gaseous Rh(SiH3), name: (silyl)rhodium by binary-encounter-Bethe (BEB) theory on Hartree-Fock orbitals with an ωB97M-V threshold (remark: not checked against measurements; Hartree-Fock's electronic state may differ from DFT's) => total electron-impact ionization cross section at 70 eV 10.3 Å², total electron-impact ionization cross section at 100 eV 9.85 Å², total electron-impact ionization cross section at 200 eV 7.71 Å², total electron-impact ionization cross section at 500 eV 4.52 Å², total electron-impact ionization cross section at 1000 eV 2.74 Å²
gaseous WO2Me, name: methyldioxotungsten by binary-encounter-Bethe (BEB) theory on Hartree-Fock orbitals with an ωB97M-V threshold (remark: not checked against measurements; Hartree-Fock's electronic state may differ from DFT's) => total electron-impact ionization cross section at 70 eV 9.31 Å², total electron-impact ionization cross section at 100 eV 9.39 Å², total electron-impact ionization cross section at 200 eV 7.88 Å², total electron-impact ionization cross section at 500 eV 4.83 Å², total electron-impact ionization cross section at 1000 eV 2.99 Å²
gaseous SiH3(OPh), name: (phenoxy)silane by binary-encounter-Bethe (BEB) theory on Hartree-Fock orbitals with an ωB97M-V threshold (remark: not checked against measurements) => total electron-impact ionization cross section at 70 eV 17.3 Å², total electron-impact ionization cross section at 100 eV 16.9 Å², total electron-impact ionization cross section at 200 eV 13.4 Å², total electron-impact ionization cross section at 500 eV 7.89 Å², total electron-impact ionization cross section at 1000 eV 4.79 Å²
gaseous In(OiPr)3, name: triisopropoxoindium by binary-encounter-Bethe (BEB) theory on Hartree-Fock orbitals with an ωB97M-V threshold (remark: not checked against measurements) => total electron-impact ionization cross section at 70 eV 32.1 Å², total electron-impact ionization cross section at 100 eV 31.9 Å², total electron-impact ionization cross section at 200 eV 26.2 Å², total electron-impact ionization cross section at 500 eV 15.8 Å², total electron-impact ionization cross section at 1000 eV 9.69 Å²
gaseous PbH2, name: lead dihydride by binary-encounter-Bethe (BEB) theory on Hartree-Fock orbitals with an ωB97M-V threshold (remark: not checked against measurements; too low, as an outer core shell is left out) => total electron-impact ionization cross section at 70 eV 5.56 Å², total electron-impact ionization cross section at 100 eV 4.94 Å², total electron-impact ionization cross section at 200 eV 3.44 Å², total electron-impact ionization cross section at 500 eV 1.83 Å², total electron-impact ionization cross section at 1000 eV 1.06 Å²
gaseous VO(OMe), name: methoxooxovanadium by binary-encounter-Bethe (BEB) theory on Hartree-Fock orbitals with an ωB97M-V threshold (remark: not checked against measurements; its ionization threshold is unsure; Hartree-Fock's electronic state may differ from DFT's) => total electron-impact ionization cross section at 70 eV 9.43 Å², total electron-impact ionization cross section at 100 eV 9.52 Å², total electron-impact ionization cross section at 200 eV 8.05 Å², total electron-impact ionization cross section at 500 eV 5.00 Å², total electron-impact ionization cross section at 1000 eV 3.11 Å²
gaseous SiFBrI, name: bromofluoroiodosilyl radical by binary-encounter-Bethe (BEB) theory on Hartree-Fock orbitals with an ωB97M-V threshold (remark: not checked against measurements) => total electron-impact ionization cross section at 70 eV 12.2 Å², total electron-impact ionization cross section at 100 eV 11.5 Å², total electron-impact ionization cross section at 200 eV 8.74 Å², total electron-impact ionization cross section at 500 eV 4.99 Å², total electron-impact ionization cross section at 1000 eV 2.99 Å²
gaseous SnMe(NH2)3, name: triamido(methyl)tin by binary-encounter-Bethe (BEB) theory on Hartree-Fock orbitals with an ωB97M-V threshold (remark: not checked against measurements) => total electron-impact ionization cross section at 70 eV 14.2 Å², total electron-impact ionization cross section at 100 eV 13.9 Å², total electron-impact ionization cross section at 200 eV 11.0 Å², total electron-impact ionization cross section at 500 eV 6.42 Å², total electron-impact ionization cross section at 1000 eV 3.88 Å²
gaseous AlMe2(SiMe3), name: dimethyl(trimethylsilyl)aluminium by binary-encounter-Bethe (BEB) theory on Hartree-Fock orbitals with an ωB97M-V threshold (remark: not checked against measurements) => total electron-impact ionization cross section at 70 eV 21.6 Å², total electron-impact ionization cross section at 100 eV 20.6 Å², total electron-impact ionization cross section at 200 eV 15.7 Å², total electron-impact ionization cross section at 500 eV 8.98 Å², total electron-impact ionization cross section at 1000 eV 5.38 Å²
gaseous EtNH2, name: ethylamine by binary-encounter-Bethe (BEB) theory on Hartree-Fock orbitals with an ωB97M-V threshold (remark: not checked against measurements) => total electron-impact ionization cross section at 70 eV 8.13 Å², total electron-impact ionization cross section at 100 eV 7.99 Å², total electron-impact ionization cross section at 200 eV 6.40 Å², total electron-impact ionization cross section at 500 eV 3.77 Å², total electron-impact ionization cross section at 1000 eV 2.29 Å²
gaseous MnH2, name: manganese dihydride by binary-encounter-Bethe (BEB) theory on Hartree-Fock orbitals with an ωB97M-V threshold (remark: not checked against measurements; Hartree-Fock's electronic state may differ from DFT's) => total electron-impact ionization cross section at 70 eV 4.56 Å², total electron-impact ionization cross section at 100 eV 4.35 Å², total electron-impact ionization cross section at 200 eV 3.49 Å², total electron-impact ionization cross section at 500 eV 2.15 Å², total electron-impact ionization cross section at 1000 eV 1.35 Å²
gaseous HCNH, name: iminomethyl radical by binary-encounter-Bethe (BEB) theory on Hartree-Fock orbitals with an ωB97M-V threshold (remark: not checked against measurements) => total electron-impact ionization cross section at 70 eV 4.24 Å², total electron-impact ionization cross section at 100 eV 4.19 Å², total electron-impact ionization cross section at 200 eV 3.40 Å², total electron-impact ionization cross section at 500 eV 2.02 Å², total electron-impact ionization cross section at 1000 eV 1.23 Å²
gaseous SiCl3(NEtMe), name: trichloro(ethylmethylamino)silane by binary-encounter-Bethe (BEB) theory on Hartree-Fock orbitals with an ωB97M-V threshold (remark: not checked against measurements) => total electron-impact ionization cross section at 70 eV 21.1 Å², total electron-impact ionization cross section at 100 eV 20.6 Å², total electron-impact ionization cross section at 200 eV 16.2 Å², total electron-impact ionization cross section at 500 eV 9.42 Å², total electron-impact ionization cross section at 1000 eV 5.68 Å²
gaseous Si(NH2)(OMe), name: amido(methoxo)silicon by binary-encounter-Bethe (BEB) theory on Hartree-Fock orbitals with an ωB97M-V threshold (remark: not checked against measurements) => total electron-impact ionization cross section at 70 eV 9.89 Å², total electron-impact ionization cross section at 100 eV 9.66 Å², total electron-impact ionization cross section at 200 eV 7.71 Å², total electron-impact ionization cross section at 500 eV 4.55 Å², total electron-impact ionization cross section at 1000 eV 2.76 Å²
gaseous Cu(hfac)(vtms), name: (hexafluoroacetylacetonato)(vinyltrimethylsilane)copper by binary-encounter-Bethe (BEB) theory on Hartree-Fock orbitals with an ωB97M-V threshold (remark: not checked against measurements; its ionization threshold is unsure; Hartree-Fock's electronic state may differ from DFT's) => total electron-impact ionization cross section at 70 eV 30.8 Å², total electron-impact ionization cross section at 100 eV 32.1 Å², total electron-impact ionization cross section at 200 eV 28.3 Å², total electron-impact ionization cross section at 500 eV 18.2 Å², total electron-impact ionization cross section at 1000 eV 11.5 Å²
gaseous SbH2(NEtMe), name: (ethylmethylamido)dihydridoantimony by binary-encounter-Bethe (BEB) theory on Hartree-Fock orbitals with an ωB97M-V threshold (remark: not checked against measurements) => total electron-impact ionization cross section at 70 eV 15.8 Å², total electron-impact ionization cross section at 100 eV 15.1 Å², total electron-impact ionization cross section at 200 eV 11.7 Å², total electron-impact ionization cross section at 500 eV 6.69 Å², total electron-impact ionization cross section at 1000 eV 4.02 Å²